DFT results

According to r2SCAN meta-GGA, an O atom (bonded to 3 In and 1 Zn; 3.36 Å from the defect) at an O vacancy holding one H (charge +1; as H on metal; the missing O was bonded to 1 In, 1 Ga and 2 Zn; nearest metals Ga at 1.9 Å, Zn at 2.1 Å, Zn at 2.5 Å, In at 2.6 Å and Ga at 3.5 Å) in melt-quenched amorphous InGaZnO$_4$ (quench rate 3 K/ps) (remark: such values missed their lab check; a learned potential made the glass; the sign means little, as η is near 1) has a quadrupole coupling C_Q of ¹⁷O of -2.16 MHz and a field-gradient asymmetry η of 0.93.